First-principles data

## reaction Ru(C6H6)(chd)* + O* → Ru(cyclo[CCHCHCHCHCH])(chd)* + OH* on Ru(0001), chd: 1,3-cyclohexadiene
harmonic transition-state theory on rev-vdW-DF2 results
remark: this method missed its lab check on barriers
log10(kf/s⁻¹) at 200 °C, per site at unit coverages: -1.4
log10(kf/s⁻¹) at 300 °C, per site at unit coverages: 1.1
log10(kf/s⁻¹) at 400 °C, per site at unit coverages: 2.8
log10 of the reverse rate constant in s⁻¹ at 300 °C, per site at unit coverages: -14.5

## NbF₅ + SiH₂Cl₂ → Nb(SiHCl₂)F₄ + HF (silylation, gas phase)
ωB97M-V//ωB97X-D3(BJ) results
remark: not checked against measurements
H(TS) − H(separated reactants) at 298 K on the singlet (S = 0) surface: 169.6 kJ mol⁻¹

## bilayer of H-WSTe (S-W-Te from the bottom) on MoSe2 sliding from AbA BaB to AbA CbC stacking, sites lettered from the bottom, anions in capitals, strained to a common lattice
optB86b-vdW results
remark: not checked against measurements
lattice constant: 3.317 angstrom
electrostatic potential step change (top − bottom, in vacuum): -33.8 mV
out-of-plane 2D switchable polarisation (magnitude of ΔPz/2): 0.149 pC/m

## aqueous-phase Ge-H cleavage reaction between HF and the GeH₂(SiH₃)-H cluster representing SiGe, 3 further explicit waters, etchant at 1 mol/L, direct path with no adduct
PBE0-D3(BJ)/SMD//B3LYP-D4 results
remark: this method missed its lab check
ΔG(separated reactants → reactant complex) at 25 °C: 27.9 kJ mol⁻¹
Gibbs energy of the activated complex minus that of the isolated reactants at 25 °C (Ge–F formation and Ge–H rupture with 4-fold hydrogen transfer): 141.8 kJ mol⁻¹
G(product complex) − G(separated reactants) at 25 °C: 29.6 kJ mol⁻¹

## a single Mo adatom on monolayer MoS2 under 3% of biaxial tension
transition-state theory on r2SCAN+rVV10 results
remark: this method missed its lab check on barriers; assumes that the spin changes freely along the path
hopping rate per path in the easiest direction at 25 °C: 3.7e-14 s⁻¹
hopping rate per path in the easiest direction at 100 °C: 1.1e-08 s⁻¹
hopping rate per path in the easiest direction at 250 °C: 0.018 s⁻¹
hopping rate per path in the easiest direction at 400 °C: 52 s⁻¹

## Al₅O₁₂Y₃ garnet, interstitial C atom
DFT-HSE06 results
remark: a lower state may be missing; the host's gap may be too narrow; this method missed its lab check
(+4/+2) charge transition level above the VBM: 2.84 eV
(+4/+2) charge transition level below the CBM: 3.46 eV
(+2/+1) charge transition level above the VBM: 3.54 eV
(+2/+1) charge transition level below the CBM: 2.76 eV
(+1/0) charge transition level above the VBM: 4.03 eV
(+1/0) charge transition level below the CBM: 2.26 eV

## monoclinic HfO₂ (P2₁/c), Zr substituting for Hf, charge -1, spin 1/2, about C1 symmetry, nucleus: O with 3 Hf at 2.12 to 2.24 Å and 1 Zr at 2.25 Å, 2.25 Å from the atom with the most spin
PBEsol on HSE06 geometries results
¹⁷O isotropic hyperfine coupling constant: 1.65 MHz
b(¹⁷O) in A∥ = a + 2b: -5.01 MHz
N↑ − N↓ in the atom's Voronoi cell: 0.064 electrons

## bcc Mo(110)/melt-quenched W₂N/bcc Mo(110) junction with a W₂N thickness of about 10 Å, the lowest in energy of 3 small samples, listed from the bottom up, close-packed rows parallel
LAK + Landauer transport results
remark: the same calculation in r2SCAN missed its lab check on sharp joins of pure metals; a learned potential made the glass; the film has reacted with the leads
AR: 3.26 fΩ m²
1 − T̄ (T̄ = mean electron transmission probability): 78.4 %
conductance per area from the Landauer formula: 0.2406 ×10¹⁵ S/m²

## non-crystalline In–Ga–Zn oxide with [In]:[Ga]:[Zn] = 2:1:1, In atom (bonded to 5 O; 3.26 Å from the defect) at interstitial H (charge -1; as H on metal; nearest metals Zn at 1.7 Å, Zn at 1.8 Å, In at 2.1 Å, In at 3.1 Å and In at 3.3 Å)
LAK on r2SCAN geometries results
remark: such values missed their lab check, which had only other elements; a learned potential made the glass; usually not the lowest form at this charge
C_Q(¹¹⁵In): 338 MHz

## gaseous MoOFCl, name: chlorofluorooxomolybdenum
B2GP-PLYP-D3(BJ)//ωB97X-D3(BJ) results
remark: not checked against measurements
first vertical ionization energy: 9.57 eV
ionization energy (adiabatic): 9.23 eV
vertical electron affinity: 1.75 eV
EA_ad: 1.87 eV
E(neutral) − E(anion) at the anion's equilibrium geometry: 1.91 eV

## electron-induced cleavage of a free GaF₃(CO) molecule into neutral GaF₃, the CO⁺ fragment ion and 2 outgoing electrons
PBE0-D3(BJ)//ωB97X-D3(BJ) results
remark: not checked against measurements
reaction threshold energy from thermochemistry at 0 K: 14.50 eV

## clean W(110), reaction Hf(NO3)4 → HfN3O10* + O* + NO* (in which further bonds part too), 1.13 nm² cell
rev-vdW-DF2//r2SCAN+rVV10 results
remark: not checked against measurements; other bonds change too
ΔE_rxn (separated reactants → adsorbed products): -10.42 eV